Task: estimate the r2SCAN+D3(BJ) result for a freestanding sheet of BiSb3Se6 (Cm, #8) (2 layers).
Answer: cleavage energy 0.32 J/m²

Task: estimate the PBEsol result for neutral H in an interstitial position in S-phase Al2CuMg (32-atom cell).
Answer: density of states within about 0.4 eV of the Fermi level 0.261 states/eV per atom

Task: estimate the PBE+D3 result for a (100)-oriented surface of rutile SnO2 (11.9 Å film).
Answer: surface energy 1.34 J/m²

Q: What does MACE-MPA-0 (machine-learned potential) give for AgCuCo2 (P-6m2, #187)?
A: The shear modulus (Hill average) is 53.16 GPa, the Young's modulus (Hill average) is 142.4 GPa, the elastic constant C11 is 258.1 GPa, the elastic constant C12 is 155.5 GPa, the elastic constant C13 is 73.72 GPa and the elastic constant C33 is 229.0 GPa.